First-principles data

We ran LAK on r2SCAN geometries on a Zn atom (bonded to 4 O at 1.92 to 2.10 Å) in a-GaZnO (Ga:Zn = 1:1) (quenched sample no. 2, free of defects) (remark: such values missed their lab check; a learned potential made the glass) and found that its C_Q(⁶⁷Zn) is 19.4 MHz.
We ran rev-vdW-DF2 on the elementary step Al(CH$_3$)$_3$* + TaI$_5$* → Al(CH$_3$)$_3$I* + TaI$_4$* on Al-terminated Al$_3$Ta(110) (remark: this method puts whole depositions too far uphill) and found that its reaction energy with each species adsorbed separately is -0.85 eV.
We ran spin-polarized r2SCAN+rVV10 on geometries relaxed without spin on a shorted MIM structure with nickel-terminated NiAl(001) plates and a (001)-oriented P4mm PbTiO$_3$ insulator (film: 17 cation layers, termination: TiO$_2$, electrodes: NiAl (CsCl prototype) strained to the film, model: abrupt single-domain) (remark: the same calculation in r2SCAN+rVV10 missed its lab check; carriers spilled into the film in r2SCAN+rVV10, so barriers and fields reflect a pinned band edge, not the interface; includes any change in the interface's bonding) and found that its n-type Schottky barrier for P away from the electrode relative to P toward it is 1.13 eV.
We ran TASK on a Si dangling bond (backed by one Ge, one O and one Si) near the interface of HfO2/SiO2 on Si0.75Ge0.25(001) strained to Si (0.6 Å into the Si0.75Ge0.25 from interface 1, the upper (001) face of Si0.75Ge0.25 against SiO2) (remark: one site in one model; one charge is only metastable; the same calculation in HSE06 failed its lab check on Si and SiC) and found that its ε(0/-1) − E$_{VBM}$, Si$_{0.75}$Ge$_{0.25}$ is 1.08 eV.